First-principles data

Formula & Symmetry & Method & Remark & ΔH_f [eV per atom] \\
\hline
ZnAl2SnN4 & Pm & RPA@r2SCAN & - & -0.78 \\
InLi₂BS₄ & I4̄ & r²SCAN & - & -1.02 \\
AlInNSb & R3m & r2SCAN+SOC & doubtful: it includes the strain energy of another functional's geometry & -0.05 \\
HgNaRb₂F₆ & Fm3̄m & r2SCAN+SOC & - & -2.34 \\